Calculated properties

Calculations on BaYF5 (space group No. 123) with LDA yield an average high-frequency dielectric constant of 2.713, a static refractive index n(0) averaged over directions of 1.647 and an extraordinary minus ordinary refractive index of -0.025. With PBEsol, we obtain for SrNbF7 (space group No. 11) (remark: doubtful) an effective mass of electrons of 8.74 m0. With PBEsol, we obtain for SrLaFe2O6 (space group No. 225) (remark: doubtful: the cell and its end members may not have kept one structure) a mixing energy relative to SrFeO3 and LaFeO3 in the Pm-3m structure of -38.00 meV atom⁻¹. Calculations on RhPtAl2 (space group No. 225) with SevenNet-0 (machine-learned potential) yield a softest optical mode frequency at q = 0 (negative if unstable) of 46.99 cm^-1. Calculations on Cd3Hg2Se5 (space group No. 160) (+0.5% (10-10) biaxial strain) with r2SCAN yield a softest optical mode frequency at q = 0 (negative if unstable) of 17.28 cm^-1. Calculations on Sn6Si3Ge (space group R3m) (+0.5% uniaxial strain along [11-20]) with MACE-MPA-0 (machine-learned potential) yield a softest optical mode frequency at q = 0 (negative if unstable) of 25.55 cm^-1. Calculations on SbAsOS2 (space group Cmc21) with rVV10 (remark: doubtful) yield a reciprocal of the direction-averaged inverse hole effective mass of 0.679 m0. With SevenNet-l3i5 (machine-learned potential), we obtain for WMo2VC4 (space group No. 25) a volume of 10.2 Å^3/atom. With LDA, we obtain for ZnSnBi2 (space group No. 122) (ε_[001] = -1.5%, uniaxial) a volume of 32.6 Å^3/atom. With HSE06, we obtain for La2CuNiSb2 (space group No. 187) (remark: doubtful: it includes the strain energy of another functional's geometry) a ΔHf of -1.00 eV per atom. Calculations on HgI (space group No. 139) with r2SCAN+D3(BJ) yield a calculated Eg (direct) of 2.083 eV. Calculations on Na2CdSnSe4 (space group No. 82) (in the Na2CdSnS4 lattice) with HSE06 yield a calculated Eg (direct) of 2.558 eV. With PBEsol, we obtain for Rb3Ag2AuCl6 (space group C2/m) (on the lattice of K3Ag2AuCl6) an average nearest-neighbor distance of 2.476 Å and an average distance from the Rb site to its 6 nearest neighbors of 3.128 Å. With PBEsol, we obtain for ScRhAu2 (space group P4/mmm) (+3% uniaxial strain along [110], other dimensions held) a calculated band gap Eg of 0.00 eV. Calculations on Sr5Mg (space group No. 187) with r2SCAN+SOC yield a ΔHf of 0.06 eV per atom. Calculations on Al2CO (space group No. 166) with SCAN+rVV10 yield a ΔHf of -1.52 eV per atom. Calculations on ZnInPS (space group R3m) with PET-OMAD-S (machine-learned potential) yield a softest optical mode frequency at q = 0 (negative if unstable) of 57.55 cm^-1. Calculations on Ca4N2ClI (space group R-3m) with PET-OMat-S (machine-learned potential) yield an elastic constant C44 of 29.58 GPa, a VRH Poisson's ratio of 0.221, a speed of sound (longitudinal, polycrystalline) of 5.457 km s⁻¹, an isotropic aggregate VS of 3.267 km s⁻¹ and an elastic-constant Debye temperature TD of 388.5 K. Calculations on V2CSn MAX phase (space group No. 194) with MS1 (remark: doubtful: it includes the strain energy of another functional's geometry) yield a ΔHf of -0.36 eV per atom. Calculations on MgTi3N (space group No. 221) with N12 yield a calculated band gap Eg of 0.00 eV. Calculations on Cs2K2NaLi3Te4 (space group No. 42) with HSE06 (remark: doubtful: it includes the strain energy of another functional's geometry) yield a mixing energy relative to CsKNa2Te2 and CsKLi2Te2 in the P4mm structure of 10.02 meV atom⁻¹. With SevenNet-l3i5 (machine-learned potential), we obtain for Mo3B4 (space group No. 71) (remark: without LO-TO splitting) an ω_max(Γ) of 685 cm^-1. Calculations on KBa2TlI6 (space group R3) with r2SCAN+D4 yield a volume of 52.0 Å^3/atom. With r2SCAN, we obtain for Bi2GeO5 (space group No. 36) ((100) in-plane biaxial strain of +1.5%, no out-of-plane cell relaxation) a static relative permittivity of 32.3.